When the nitrogen-gallium pair (N(i)–Ga(Al)) in wurtzite AlN (P63mc) (charge +1, spin 1, about Cs symmetry, nucleus: N with 3 Al at 1.87 to 1.91 Å and 1 Ga at 1.89 Å, 2.85 Å from the atom with the most spin, mean of 2 alike) is calculated with HSE06 hybrid DFT, the principal component of A(¹⁴N) with the smallest absolute value is 1.98 MHz, the principal component of A(¹⁴N) with the second-largest magnitude is 2.01 MHz, the A(¹⁴N) principal value (largest in magnitude) is 4.80 MHz and the core contribution to A_iso(¹⁴N) is -0.77 MHz.